Computed values

ωB97M-V//ωB97X-D3(BJ) predicts that the gas-phase dissociation CoCl2(py)⁺ → CoCl(py)⁺ + Cl (py: pyridine) (remark: not checked against measurements) has a dissociation energy at 0 K of 1.76 eV. ωB97M-V//ωB97X-D3(BJ) predicts that the gas-phase dissociation tBuSH⁺ → CH3C(CH2)(CH3)SH + H⁺ (parent molecule: tert-butanethiol) (remark: not checked against measurements) has a dissociation energy at 0 K of 8.81 eV. ωB97M-V//ωB97X-D3(BJ) predicts that the gas-phase dissociation B(allyl)Me2⁻ → BMe2 + allyl⁻ (remark: not checked against measurements; the ion is at best metastable) has a dissociation energy at 0 K of 2.63 eV. ωB97M-V//ωB97X-D3(BJ) gives the dissociation of gaseous SiF$_2$(NH$_2$)⁻ into SiF$_2$⁻ and NH$_2$ (remark: not checked against measurements) a dissociation energy at 0 K of 4.00 eV. ωB97M-V//ωB97X-D3(BJ) predicts that the gas-phase dissociation Ni(CO)2(thf)⁺ → Ni(CO)(thf)⁺ + CO (thf: tetrahydrofuran) (remark: not checked against measurements; far from the other functionals; the double hybrid and the other functionals disagree) has a dissociation energy at 0 K of 0.87 eV. ωB97M-V//ωB97X-D3(BJ) gives the gas-phase dissociation AcOtBu⁻ (in loosely held pieces) → (CH3)3COC(O)CH2 + H⁻ (parent molecule: tert-butyl acetate) (remark: not checked against measurements; the ion is at best metastable) a dissociation energy at 0 K of 3.21 eV. ωB97M-V//ωB97X-D3(BJ) gives the gas-phase dissociation Co(CO)2(NO)(NH3)⁺ → Co(CO)2(NH3)⁺ + NO (remark: not checked against measurements; spin-contaminated) a dissociation energy at 0 K of 0.76 eV. ωB97M-V//ωB97X-D3(BJ) predicts that the gas-phase dissociation Rh(C5Me5)(cod)⁺ → Rh(cod) + C5Me5⁺ (cod: 1,5-cyclooctadiene) (remark: not checked against measurements) has a dissociation energy at 0 K of 4.80 eV. ωB97M-V//ωB97X-D3(BJ) predicts that the gas-phase dissociation TiCl3(OiPr)⁻ → TiCl3 + OiPr⁻ (remark: not checked against measurements) has a dissociation energy at 0 K of 4.63 eV. ωB97M-V//ωB97X-D3(BJ) predicts that the gas-phase dissociation MoCl2(OMe)⁻ → MoCl(OMe) + Cl⁻ (remark: not checked against measurements) has a dissociation energy at 0 K of 2.36 eV. ωB97M-V//ωB97X-D3(BJ) predicts that the gas-phase dissociation BMeF⁻ → BMe + F⁻ (remark: not checked against measurements) has a dissociation energy at 0 K of 2.95 eV. ωB97M-V//ωB97X-D3(BJ) gives the gas-phase dissociation Ni(CO)2(thf)⁻ (in loosely held pieces) → Ni(CO)2⁻ + THF (thf: tetrahydrofuran) (remark: not checked against measurements; the double hybrid and the other functionals disagree) a dissociation energy at 0 K of 0.31 eV.